r2SCAN meta-GGA predicts that a (110) slab of tetragonal Sr2CaAg2 intermetallic [#127] (outermost layer a half-occupied layer of Ca, subsurface Sr) has a work function of 2.68 eV.

r2SCAN meta-GGA gives a (100) slab of tetragonal TiMnPd6 intermetallic [#123] (outermost layer TiMnPd2, subsurface 4 Pd) a work function of 4.46 eV.

r2SCAN meta-GGA gives a (110) slab of tetragonal Dy2Au2In intermetallic [#127] (outermost layer Au, subsurface Dy2Au2) a work function of 4.38 eV.

r2SCAN meta-GGA gives a (10-11) slab of hexagonal CoRu7 intermetallic [#187] (outermost layer 2 Ru, subsurface 2 Ru and 2 Ru) a work function of 4.65 eV.

r2SCAN meta-GGA predicts that Magnéli phase W10O29(10-1) surface (outermost layer O, subsurface O, O, WO, O, O, WO, O, W, O, WO, WO and 2 O) has a work function of 4.89 eV.

r2SCAN meta-GGA predicts that a (10-11) slab of rhombohedral Rh3ZnIn3 intermetallic [#166] (outermost layer RhIn2, subsurface Rh2ZnIn) has a work function of 4.54 eV.

r2SCAN meta-GGA gives the (100) surface of EuTl3 [Pm-3m] (ending in EuTl over 2 Tl) a work function of 2.92 eV.

r2SCAN meta-GGA gives the (111) surface of Lu3SnC [Pm-3m] (ending in Lu3Sn over C) a work function of 3.78 eV.